1. Mo3Nb3Pt2 (R32): SevenNet-0 (machine-learned potential) lowest zone-centre optic mode frequency (negative when imaginary) 60.59 cm^-1
2. MgCd3Ge8 (R-3m): DFT-LDA D(E) averaged from about 0.4 eV below to about 0.4 eV above EF 0.312 states/eV per atom, mixing energy relative to MgGe2 and CdGe2 in the R-3m structure 4.436 meV per atom
3. ordered Ba0.125Sr0.875Ge2 (Pm): PET-OMat-S (machine-learned potential) G_Hill 16.44 GPa, polycrystalline Young's modulus (Hill) 41.85 GPa, ν_VRH 0.272, aggregate compressional wave velocity VP 3.330 km/s, vt (polycrystal) 1.862 km/s, Debye temperature from elastic wave velocities 203.5 K
4. Ta3NbRh4In2 (Amm2), +0.8% biaxial strain in the (010) plane: DFT (PBEsol) (remark: without LO-TO splitting) highest phonon wavenumber at q = 0 (without LO–TO splitting) 239 cm^-1
5. Hf2VW (Fm-3m), in the unit cell of Nb2VW: HSE06 hybrid DFT total magnetic moment per atom 0.77 μ_B/atom
6. Hf3TaC2N2 (Cmmm): DFT (PBEsol) Debye temperature from elastic wave velocities 549.3 K
7. ordered ZnS0.875Se0.125 (P3m1): r2SCAN+rVV10 calculated lowest direct bandgap 2.192 eV
8. WNb2C3 (Cm): optB88-vdW D(E) averaged from about 0.2 eV below to about 0.2 eV above EF 0.643 states/eV per atom
9. BaNi (P63/mmc): HSE03 D(E) averaged from about 0.2 eV below to about 0.2 eV above EF 0.353 states/eV per atom
10. ordered Sn0.25Si0.25Ge0.5 (Pmm2): SCAN+rVV10 average volume per atom 24.6 Å³ per atom
11. LiBeAs (P4/nmm), (100) in-plane biaxial strain of +1.5%: DFT (PBEsol) energy relative to the unstrained structure 2.697 meV per atom, direction-averaged in-plane stress σip (positive for tension) 2.070 GPa
12. Bi4P2Se3 (P-3m1): PBEsol+D3(BJ) average volume per atom 25.1 Å³ per atom